Simulation summary

The point defect Pd_Au (next to 8 Au and 4 Cu) in tetragonal CuAu4 (No. 139) (1 out of 20) was studied in r²SCAN+SOC (remark: doubtful: the k-mesh, or the interpolation on it, may be too coarse), where its DOS within ~0.4 eV of E_F equals 0.265 states/eV per atom. The point defect Br_O (site 3 of 4) in tetragonal La-123 (No. 99) (1 out of 28) was studied in optB88-vdW, where its DOS within ~0.4 eV of E_F equals 0.376 states/eV per atom.